formula  symmetry  functional  remark  result
PrCrB₄  Pbam  r2SCAN  metallic, and in good metals electrons carry most of the heat  Pugh's ratio B/G 1.04; compressional wave velocity 8.38 km/s; transverse sound velocity 5.44 km/s; average sound velocity 5.97 km/s; TD 806 K; minimum lattice thermal conductivity 2.2 W/(m·K)
Fr₂AgNbS₄  Fddd  r²SCAN+rVV10  -  ΔEf -1.20 eV per atom
Sc₄Os₇Ge₆  Im3̄m  r2SCAN  -  interband contribution to ε2 at 0.5 eV 34; interband contribution to ε2 at 0.75 eV 30; interband contribution to ε2 at 1 eV 25; interband contribution to ε2 at 1.25 eV 18; interband contribution to ε2 at 1.5 eV 19; interband contribution to ε2 at 2 eV 19
MnF6  P-1  r²SCAN+U+rVV10  -  E above hull 136 meV/atom; mass density 3.35 g/cm3
Tl₂Mn₂SbSe₆  C2/m  r²SCAN+rVV10  -  magnetic moment at the Mn site 3.83 μ_B
YSc2Au4Si4  Immm  r2SCAN  -  ρ × λ (worst axis) 67.4 ×10⁻¹⁶ Ω m²
ScIr₂Al  P4/mmm  r2SCAN  -  electric field gradient Vzz at Sc -0.21 ×10²¹ V/m²; asymmetry parameter of the electric field gradient at Sc 0.00; magnitude of the Sc quadrupole coupling constant 1.14 MHz; highest NQR transition frequency for Sc 0.244 MHz; electric field gradient Vzz at Al 0.99 ×10²¹ V/m²; asymmetry parameter of the electric field gradient at Al 0.00
Au₂Zn₂In  P4/mbm  r2SCAN  -  gold 5d density of states at the Fermi energy per eV per gold atom 0.066; zinc 3d density of states at the Fermi energy per eV per zinc atom 0.005; indium 5s density of states at the Fermi energy per eV per indium atom 0.073; indium 5p density of states at the Fermi energy per eV per indium atom 0.39
Sr₃Pt₄Zn₄  Immm  r2SCAN  -  ⟨q_Bader⟩(Sr) 1.42 e; ⟨q_Bader⟩(Pt) -1.29 e; ⟨q_Bader⟩(Zn) 0.22 e
YPt2Zn2  I4/mmm  r2SCAN  -  σ_abs/V for a small spherical nanoparticle in water at λ = 400–700 nm 22 μm²/μm³; σ_abs/V for a small spherical nanoparticle in water at λ = 700–1350 nm 4.7 μm²/μm³
NaPuW₂O₈  I4̄  r2SCAN  -  magnetic moment at the Pu site 4.46 μ_B
Ba₂In₂Sb₃  C2/m  HSE06  -  calculated E_gap 0.00 eV
CeAcSbO₂  I4mm  HSE06  -  max abs(m) in Ce atomic spheres 0.85 μ_B
Rb₄Y₃PaSe₈  R3̄m  r²SCAN+rVV10  -  total DOS at the Fermi energy calculated with SOC 0.49 per eV per atom
C₁₆H₁₆N₆O₁₂  P1̄  r²SCAN+rVV10  -  V/N 9.7 Å³ per atom
Bi₂MgMnO₆  P2₁/c  r²SCAN+U  -  shear modulus G 71.2 GPa; Young modulus 178 GPa; Poisson ratio 0.25; mass density 8.44 g/cm3; bulk modulus under hydrostatic loading 104 GPa; universal anisotropy factor AU 0.96